HfO2 (Pca21), La on Hf's site by HSE06 hybrid DFT => zero phonon line (electron capture at charge 0) 5.36 eV, relaxation energy (electron capture at charge 0) 1.49 eV, mean phonon energy (electron capture at charge 0) 71 meV, lower bound on the Huang Rhys factor (electron capture at charge 0) 21.0, classical barrier to nonradiative capture (electron capture at charge 0) 2.52 eV, emission peak if radiative (electron capture at charge 0) 3.87 eV
cubic BaF₂ (Fm3̄m, #225), substitutional K impurity at the Ba site by r2SCAN with HSE06 band edges (remark: further charges may be stable) => zero phonon line (electron capture at charge 0) 6.31 eV, relaxation energy (electron capture at charge 0) 2.93 eV, mean phonon energy (electron capture at charge 0) 42 meV, lower bound on the Huang Rhys factor (electron capture at charge 0) 69.6, classical barrier to nonradiative capture (electron capture at charge 0) 0.98 eV, emission peak if radiative (electron capture at charge 0) 3.38 eV